Computed values

formula, system, theory, remark, gallium-69 contact hyperfine constant [MHz], axial hyperfine coupling constant b of ⁶⁹Ga (with A∥ = a + 2b) [MHz]
monoclinic gallium(III) oxide, "Te dopant on an O site, charge +1, spin 1/2, on the O site with 3 Ga at a mean 1.91 Å, about Cs symmetry, nucleus: Ga with 4 O at 1.82 to 1.89 Å, 3.12 Å from the atom with the most spin, mean of 2 alike", DD-PBE0 on HSE06 geometries, this charge is never the stable one; the isotropic part lacks core polarization, -28.7, 0.96